DFT results

1. GaP (P6_3/mmc, no. 194): HSEsol calculated bandgap energy 0.00 eV; vs experiment: GaP (zincblende, F-43m): band gap = 2.25 eV (indirect)
2. La2TlCoO6 (P2_1/c, no. 14): PBE+U lattice parameter a 5.662 Å, b-axis lattice constant 6.003 Å, c-axis lattice parameter 9.903 Å, cell angle beta (conventional cell) 123.7 deg
3. BaGe (Cmcm), -1% uniaxial strain along [100]: DFT (PBE) d_max from Ge to its first coordination shell 2.685 Å, mean ε_trans 0.315 %
4. RuCo3Si8 (Cmmm, no. 65), -1.5% biaxial strain in the (001) plane: DFT (PBE) DOS near EF (about ±0.4 eV) 0.390 states/eV per atom